{"formula": "YLuN2", "sg": "P-3m1", "case": "at 16 GPa", "xc": "r²SCAN", "calculated lowest direct bandgap [eV]": 0.697}
{"formula": "zinc metasilicate", "sg": "No. 155", "case": "(0001) in-plane biaxial strain of -0.5%", "xc": "HSE06@PBE", "calculated lowest direct bandgap [eV]": 5.781}